Computed values

r2SCAN+rVV10 with HSE06 band edges predicts that monolayer WSeS stacked on monolayer Mo0.75W0.25Se2 (remark: this method failed a lab check: barrier for holes) has a hole barrier from Mo0.75W0.25Se2 into WSeS of 0.357 eV.
r2SCAN+rVV10 with HSE06 band edges predicts that YOI on ZrS2 (remark: this method failed a lab check: barrier for holes) has a hole barrier from ZrS2 into YOI of -0.139 eV.
r2SCAN+rVV10 with HSE06 band edges gives monolayer PtSSe stacked on monolayer HfS2 (remark: this method failed a lab check: barrier for holes) a hole barrier from HfS2 into PtSSe of -0.820 eV.
r2SCAN+rVV10 with HSE06 band edges gives Mo0.75W0.25Se2 on GaTe (remark: this method failed a lab check: barrier for holes) a hole barrier from GaTe into Mo0.75W0.25Se2 of -0.130 eV.
r2SCAN+rVV10 with HSE06 band edges predicts that TiNBr on WSSe (remark: unreliable, as it has next to no gap; this method failed a lab check: barrier for holes) has a hole barrier from WSSe into TiNBr of 1.38 eV.
r2SCAN+rVV10 with HSE06 band edges gives monolayer WTe2 stacked on monolayer MoSTe (remark: this method failed a lab check: barrier for holes) a hole barrier from MoSTe into WTe2 of -0.0462 eV.
r2SCAN+rVV10 with HSE06 band edges predicts that monolayer MgAl2Se4 stacked on monolayer PbI2 (remark: this method failed a lab check: barrier for holes) has a hole barrier from PbI2 into MgAl2Se4 of -1.44 eV.
r2SCAN+rVV10 with HSE06 band edges gives WSi2N4 on WTe2 (remark: this method failed a lab check: barrier for holes) a hole barrier from WTe2 into WSi2N4 of 1.02 eV.
r2SCAN+rVV10 with HSE06 band edges gives monolayer Bi2Te2Se stacked on monolayer InSe (remark: this method failed a lab check: barrier for holes) a hole barrier from InSe into Bi2Te2Se of -0.776 eV.
r2SCAN+rVV10 with HSE06 band edges gives SnSe2 on PtS2 (remark: this method failed a lab check: barrier for holes) a hole barrier from PtS2 into SnSe2 of -0.350 eV.
r2SCAN+rVV10 with HSE06 band edges predicts that monolayer GaGeTe stacked on monolayer PtS2 (remark: this method failed a lab check: barrier for holes) has a hole barrier from PtS2 into GaGeTe of -1.48 eV.
r2SCAN+rVV10 with HSE06 band edges gives monolayer PtSSe stacked on monolayer Mo0.25W0.75S2 (remark: this method failed a lab check: barrier for holes) a hole barrier from Mo0.25W0.75S2 into PtSSe of 0.0805 eV.